Simulation summary

Formula; Method; Remark; d(Si_ads–Ru_surf), shortest [Å]; Internal Si-Si bond length of the adsorbate [Å]
cyclo[SiSiSi] surface species on ruthenium (0001); rev-vdW-DF2; an adsorbate's atoms are at most weakly bonded to each other; 2.43; 2.67